We ran ωB97M-V/SMD//B3LYP-D4 on the intermediate in the aqueous cleavage of the Si-O bond of Si(CH2CH2CF3)(OH)2-OSiH3 (a cluster model of a low-k film or a silane's monolayer) by acid hydrolysis with H3O⁺ (3 further explicit waters, etchant at 1 mol/L, associative path; at this point: adduct) and found that its Si-O Wiberg bond order (bond to the leaving group) is 0.35, its IAO partial charge of the central Si is 1.79 e and its IAO atomic charge on the departing O atom is -0.84 e.

We ran ωB97M-V/SMD//B3LYP-D4 on the first intermediate in the aqueous cleavage of the Si-O bond of Si(OH)3-OH by H3PO4 (1 further explicit water, etchant at 1 mol/L, associative path; at this point: adduct) and found that its Si-O Wiberg bond order (bond to the leaving group) is 0.62, its IAO partial charge of the central Si is 1.89 e and its IAO atomic charge on the departing O atom is -0.96 e.

When the first saddle point for aqueous H3PO4/H3O⁺ cleavage of the Si-N bond of Si(NH2)3-NH2, a cluster model of SiN_x, with H3PO4 as the etchant (3 further explicit waters, etchant at 1 mol/L, its parts already together, associative path; at this point: Si-O forms) is calculated with ωB97M-V/SMD//B3LYP-D4, the Wiberg index for the partially formed Si-O bond is 0.04.

When the third transition state in the aqueous cleavage of the Si-O bond of SiF3-OSiH3 (a cluster model of SiO2) by H3PO4 (2 further explicit waters, etchant at 1 mol/L, associative path; at this point: H transfer) is calculated with ωB97M-V/SMD//B3LYP-D4, the Si-O Wiberg bond order (bond to the leaving group) is 0.47, the IAO partial charge of the central Si is 1.96 e and the IAO atomic charge on the departing O atom is -0.92 e.

We ran ωB97M-V/SMD//B3LYP-D4 on the first transition state in the aqueous cleavage of the Si-O bond of SiF3-OGa(OH)2(H2O) (a cluster model of a silicate of Ga) by H3PO4 (3 further explicit waters, etchant at 1 mol/L, associative path; at this point: Si-O forms) and found that its Si-O Wiberg bond order (bond to the leaving group) is 0.84, its IAO partial charge of the central Si is 2.04 e, its IAO atomic charge on the departing O atom is -1.01 e and its Wiberg index for the partially formed Si-O bond is 0.23.

When the first transition state in the aqueous cleavage of the Si-O bond of Si(OH)2F-OH by H2PO4⁻ (3 further explicit waters, etchant at 1 mol/L, associative path; at this point: Si-O forms) is calculated with ωB97M-V/SMD//B3LYP-D4, the Si-O Wiberg bond order (bond to the leaving group) is 0.69, the IAO partial charge of the central Si is 1.95 e, the IAO atomic charge on the departing O atom is -0.88 e and the Wiberg index for the partially formed Si-O bond is 0.21.

We ran ωB97M-V/SMD//B3LYP-D4 on the third transition state in the aqueous cleavage of the Si-O bond of SiF3-OAl(OH)2(H2O) (a cluster model of a silicate of Al) by H3PO4 (3 further explicit waters, etchant at 1 mol/L, associative path; at this point: Si-O forms) and found that its Si-O Wiberg bond order (bond to the leaving group) is 0.51, its IAO partial charge of the central Si is 2.02 e and its IAO atomic charge on the departing O atom is -0.84 e.

We ran ωB97M-V/SMD//B3LYP-D4 on the second intermediate in Si–O bond cleavage of Si(OH)3-OSi(OH)3 (SiO2 cluster model) by H3PO4 in water (2 further explicit waters, etchant at 1 mol/L, associative path; at this point: adduct) and found that its Si-O Wiberg bond order (bond to the leaving group) is 0.34, its IAO partial charge of the central Si is 1.89 e and its IAO atomic charge on the departing O atom is -0.85 e.